crystal  space group  system  functional  ΔE_sub [eV]
WMoAl10  P312  Sn substituting for Al (site 1 of 5), 1 in 30  DFT (r2SCAN)  1.54
phi-AgIn2  I4/mcm  Au incorporated on the Ag sublattice, 1 out of 8  r2SCAN+D3(BJ)  -0.50